Calculated properties

compound & space group & theory & remark & energy of mixing from TaVAl and NbVAl in the Imma structure [meV/atom] \\
\hline
TaNb3V4Al4 & Pmm2 & optB86b-vdW & doubtful: it includes the strain energy of another functional's geometry & 0.782 \\